Computed values

Crystal & Case & Method & Remark & net growth per cycle (GPC) of Co at 100 °C [atoms/nm²] & net growth per cycle (GPC) of Si at 100 °C [atoms/nm²] \\
\hline
thermal ALD of CoSi on Co/Si-terminated CoSi(100) from Co(CO)3(NO), then SiH4 & doses: 10 Pa for 2 s then 100 Pa for 10 s, with 5 s purges & a mean-field microkinetic model on r2SCAN+rVV10//rev-vdW-DF2 (worse than guessing on published processes) & this model missed its lab check; growth from the precursor alone may be false; the model has no sink for the precursor's carbon, so any that stays limits growth; saturation is unsure, as dense layers rebuild the surface; the slab's lower magnetic state isn't used; no growth of CoSi, with solid Si3N4 favoured; that may be false, as this functional puts deposition too far uphill & 0.00 & 0.00 \\